Computed values

crystal & space group & theory & static dielectric constant κ \\
\hline
hexagonal GeSi$_2$C$_3$ & P6$_3$mc & PBEsol & 10.7 \\